Calculated properties

an As dangling bond (backed by one As, one Ga and one In) with O in place of the As near the interface of Al2O3 on As-terminated In0.5Ga0.5As(001), 0.9 Å into the In0.5Ga0.5As from interface 1, the upper As-terminated (001) face of In0.5Ga0.5As against Al2O3 by HSE06 hybrid DFT (remark: one site in one model) -> net spin moment (charge state -2) 0.00 μB, length of the O atom's shortest bond, to Ga (charge state -2) 1.817 Å, intrinsic atomic orbital (IAO) charge of the O atom (charge state -2) -0.84 e
monoclinic zirconium dioxide, Zr-site Ti by r2SCAN meta-GGA -> distance from the Ti atom to its nearest neighbour, O (charge -1) 2.02 Å, displacement of the Ti atom from the lattice site (charge -1) 0.06 Å, distance from the Ti atom to its nearest neighbour, O (charge -2) 2.09 Å, displacement of the Ti atom from the lattice site (charge -2) 0.04 Å
reaction Mo(N(CH3)2)4(NH2)* → Mo(N(CH3)2)4(NH)* + H* on Mo/N-terminated β-Mo2N(001) by RPBE//rev-vdW-DF2 (remark: this method puts whole depositions too far uphill) -> reaction energy (each species adsorbed separately) -0.35 eV
corundum (aluminum oxide), O-site N next to a vacant O site, charge +1, atom: O with 4 Al at 1.88 to 2.05 Å, 2.5 Å from the defect by PBEsol ΔSCF on r2SCAN geometries (remark: such values missed their lab check) -> core-level O 1s binding-energy shift (relative to the perfect crystal) 0.57 eV
nitrogen interstitial solute in the (112)[1-10] symmetric tilt grain boundary of MoSi2 with the C11b structure, Γ = 1/0.82 atoms/nm² by RPBE (remark: not checked against measurements) -> Rice-Wang change in the work of separation per solute atom (negative if embrittling) (solute at its most stable site on either fracture surface) -1.99 eV
rutile SnO2 [P42/mnm], Si on Sn's site, charge +1, spin 1/2, about C2v symmetry, nucleus: Sn with 6 O at 2.06 to 2.09 Å, 4.87 Å from the atom with the most spin, mean of 4 alike by PBEsol on HSE06 geometries -> net spin on the atom (in its Voronoi cell) 0.000 electrons
Σ43 (335)[1-10] symmetric tilt grain boundary in bcc Mo by DFT (PBEsol) (remark: the same calculation in r2SCAN missed its lab check) -> grain boundary energy 1.587 J/m²
gas-phase electron-impact dissociative ionization CF3OCF3 + e⁻ → CF3⁺ + CF3O + 2e⁻, parent molecule: bis(trifluoromethyl) ether by r2SCAN-D4//ωB97X-D3(BJ) -> thermochemical threshold energy at 0 K 13.33 eV
Ru(0001), with a quarter layer of O in hcp hollows (2×2), surface Ru atom (bonded to H and 9 Ru, and to B of the adsorbate; 1.2 Å below the adsorbate-free surface's top heavy atom) beside intact adsorbed BH3, coverage 0.99 per nm² by r2SCAN ΔSCF on r2SCAN+rVV10 geometries (remark: its lab check passed, but had no case like this; at best metastable, as a reacted form is lower) -> core-level Ru 3d5/2 binding energy (from the Fermi level, calibrated to one measured line) 279.71 eV, core-level Ru 3d5/2 binding-energy shift (relative to the substrate's own line) -0.29 eV, initial-state part of the Ru 3d5/2 shift (relative to the substrate's own line) -0.30 eV, final-state (screening) part of the Ru 3d5/2 shift (relative to the substrate's own line) 0.01 eV
LaTiGe3 [P63/mmc], r2SCAN structure by r2SCAN + Boltzmann transport with a constant mean free path (remark: not checked against measurements) -> transverse orbital magnetoresistance Δρ/ρ (averaged over three axes, with field times mean free path at 100 T nm) 2.3 %, transverse orbital magnetoresistance Δρ/ρ (averaged over three axes, with field times mean free path at 1000 T nm) 42 %, longitudinal orbital magnetoresistance Δρ/ρ (averaged over three axes, with field times mean free path at 100 T nm) 1.4 %, longitudinal orbital magnetoresistance Δρ/ρ (averaged over three axes, with field times mean free path at 1000 T nm) 20 %
missing O atom with H added, near the boundary of amorphous HfO2 on amorphous InGaZn4O7, at a depth of 5.4 Å in amorphous HfO2 from interface 1 by HSE06 hybrid DFT (remark: one site in one model; shallow levels aren't counted; the passivant doesn't stay bonded at the defect; the defect moves or rebonds away from this site) -> stable charge across the gap of amorphous InGaZn4O7 3 e
amorphous SiO2 with 4.1 OH/nm², reaction O-[C3H9Si]* + HfI4 → O-HfI3* + [C3H9Si]I at a full inhibitor layer of (dimethylamino)trimethylsilane (bound by SiMe3(NMe2) + H* → SiC3H9* + C2H7N; 2.8 per nm²), 1.45 nm² supercell by r2SCAN+rVV10 (remark: not checked against measurements; one patch of a glass that a learned potential made; the slab has a lower form) -> transition-state energy (relative to the separated reactants) 1.61 eV, activation barrier (from the adsorbed state) 2.04 eV, reaction energy (from the separated reactants to the adsorbed products) -0.12 eV, reaction energy (from the separated reactants to the separated products) -0.41 eV